First-principles data

Calculations on Cl_O in scheelite lutetium niobate [I4₁/a, no. 88] with r2SCAN with HSE06 band edges yield a (+1/0) defect level above the top of the valence band of 3.85 eV and a (+1/0) defect level below the bottom of the conduction band of 1.50 eV.
Calculations on V_Ti in strontium titanate [R-3c, no. 167] with r2SCAN with HSE06 band edges (remark: further charges may be stable; By its imaginary polar vibration the perfect crystal would distort at 0 K, and these numbers are for the undistorted form) yield a number of unpaired electrons per defect of charge +2 of 0.00, a number of unpaired electrons per defect of charge +1 of 1 and a number of unpaired electrons per defect of charge -4 of 0.00.
With r²SCAN, we obtain for the (001) surface plane of HfZr₂N [Cmc2₁, no. 36] (outermost layer a half layer of N, subsurface Zr) a workfunction of 4.39 eV.
With DD-RSH-CAM, we obtain for Br on Se's site in BaCuSeF [P4/nmm] a (+1/-1) defect level above the top of the valence band of 2.81 eV and a (+1/-1) defect level below the bottom of the conduction band of 0.61 eV.